DFT results

* interface between largely disordered Sc$_{3}$Al and a-HfO$_{2}$, interfacial oxygen 2 nm⁻²: r2SCAN (remark: a learned potential made the glass; this method failed its lab check) effective metal work function 3.387 eV
* largely disordered Hf3Au on amorphous Al2O3 with 2 O/nm² between them: r2SCAN (remark: a learned potential made the glass; this method failed its lab check) effective metal work function 3.412 eV